Crystal  Symmetry  Case  Theory  Remark  Substitutional energy [eV]
zinc blende InSb  #216  Sn_In defect, substituted fraction x = 1/16  PBE+D3(BJ)  doubtful: it includes the strain energy of another functional's geometry  0.42
Sr2HfZrO6  I4/m  Ca substituting for Sr, 1 in 6  PET-OMat-S+D3(BJ) (machine-learned potential)  -  0.30
Cd2SeTe  P3m1  As substituting for Te, 1 in 9  DFT (LDA)  -  1.24
monoclinic ZrSnSe₄  #10  Sb_Sn defect, -3% biaxial strain in the (100) plane ({0001} of the parent hexagonal lattice), 1 in 4 substituted  optB88-vdW  doubtful: it includes the strain energy of another functional's geometry  0.39
monoclinic Zr₃TiSi₄  #6  In_Si defect (site 2 of 4), substituted fraction x = 1/16  MACE-MPA-0 (machine-learned potential)  -  2.12
orthorhombic Cu₃SSe₂  #63  P_Se defect, substituted fraction x = 1/12  DFT (r2SCAN)  doubtful: it includes the strain energy of another functional's geometry  0.37
beta-Ga₂O₃  -  P_O defect (site 1 of 3), substituted fraction x = 1/18  DFT (PBE)  -  5.75
Mg2TiGeO6  R3  Bi substituting for Mg (site 1 of 2), 1 in 8  PET-OMat-S (machine-learned potential)  -  5.00
Ti3Al  P63/mmc  Ta substituting for Ti, under -2.25% of biaxial strain in the (0001) plane, 1 in 18  DFT (r2SCAN)  doubtful: it includes the strain energy of another functional's geometry  0.17
rhombohedral Cu₄SnAs₁₀  #160  Hg_Cu defect (4-fold site), substituted fraction x = 1/8  AM05  doubtful: it includes the strain energy of another functional's geometry  0.50
AlB2-type HfB₂  #191  Ga_B defect, substituted fraction x = 1/16  DFT (r2SCAN)  doubtful  3.23
HfSiC2  P3m1  Ga substituting for Si (site 1 of 2), 1 in 18  r2SCAN+rVV10  -  1.84
cubic LuCu₅  #216  Fe_Cu defect (16-fold site), substituted fraction x = 1/20  DFT (r2SCAN)  -  1.14
hexagonal LaAuIn  #189  Ag_Au defect (next to 6 In and 3 La), substituted fraction x = 1/9  DFT (PBEsol)  -  0.78
rhombohedral ScGaAlInO₆  #146  Zr_Sc defect, substituted fraction x = 1/4  DFT (LDA)  -  1.83
LiH2OBr  Cmcm  I substituting for Br, 1 in 8  PW91  doubtful: it includes the strain energy of another functional's geometry  0.68
trigonal HfTiTe₄  #164  Ta_Hf defect, substituted fraction x = 1/4  PBE+D3(BJ)  -  1.47
trigonal MgZn₅O₆  #156  P_O defect (site 2 of 6), substituted fraction x = 1/18  DFT (PBE)  -  4.50
Ag5PS4Cl2  Amm2  Si substituting for P, 1 in 4  DFT (r2SCAN)  -  -0.59
Hf₃S₅Te  -  Sb_Te defect in a sheet, substituted fraction x = 1/4  SevenNet-l3i5 (machine-learned potential)  -  1.56
trigonal GeSi₃  #143  As_Ge defect (site 3 of 3), substituted fraction x = 1/9  DFT (PBE)  -  0.41
wurtzite CdS  #186  In_Cd defect, substituted fraction x = 1/18  DFT (r2SCAN)  -  0.98
zinc blende BeSe  #216  Cl_Se defect, substituted fraction x = 1/27  SevenNet-l3i5 (machine-learned potential)  -  -0.61
Au2AgSn  P-6m2  As substituting for Sn, 1 in 8  DFT (LDA)  -  0.62
marcasite-type CoTe₂  -  Zn_Co defect, substituted fraction x = 1/8  MACE-MPA-0 (machine-learned potential)  -  0.77
orthorhombic ThReB₄  #65  W_Re defect, substituted fraction x = 1/4  DFT (LDA)  doubtful: it includes the strain energy of another functional's geometry  0.15
orthorhombic Ta₂O₅  #65  F_O defect (site 1 of 3), substituted fraction x = 1/20  DFT (r2SCAN)  doubtful: it includes the strain energy of another functional's geometry  -0.16
hexagonal NbWS₂Se₂  #187  Ta_Nb defect, substituted fraction x = 1/4  MACE-MPA-0 (machine-learned potential)  doubtful: it includes the strain energy of another functional's geometry  -0.06
InGaAsSb  P3m1  Pb substituting for Ga, 1 in 9  PET-OMat-S (machine-learned potential)  -  0.53
Sr3HfTi2O9  Cmmm  Ni substituting for Ti, 1 in 4  DFT (PBEsol)  -  8.06
hexagonal Ba₃N  #193  La_Ba defect, substituted fraction x = 1/18  PET-OMAD-S (machine-learned potential)  -  0.01
trigonal WMo₃N₄  #164  Ti_W defect, substituted fraction x = 1/4  PET-MAD-S 1.6 (machine-learned potential)  -  -3.39